Calculated properties

[MACE-MPA-0 (machine-learned potential)] ordered Mg0.4Zn0.6O (space group Cm, No. 8): volume = 12.3 Å³ per atom